Mg2RhAs in P63/mmc | r2SCAN meta-GGA | bulk modulus 95 GPa
FeCN3H6S2 in C2/m | r2SCAN+rVV10 | largest atomic moment 3.27 μB | magnetisation 0.00 T | lead of parallel spins over the best other order -604 meV per magnetic atom
Gd2Cr3S12 in P-1 | r2SCAN meta-GGA | largest atomic moment 6.97 μB | magnetisation 0.00 T | lead of parallel spins over the best other order -13 meV per magnetic atom
pyrite-type CoSe2, double counting: fixed, bands: r2scan, kelvin: 600 | r2SCAN+DMFT at 600 K with a fixed double counting | magnetic ions' share of the states at the poorer edge of the gap by DMFT, taken as 0 if there is no gap or a wide band sets it 0.00 %